strontium zinc fluoride SrZn2F6 (C2/m)
functional: DFT (PBEsol)
E_f: -2.82 eV per atom

Mn4Co2GaSi (P-4m2), -1.2% biaxial strain in the (001) plane
functional: DFT (PBEsol)
remark: doubtful
cell volume per atom: 10.9 Å³ per atom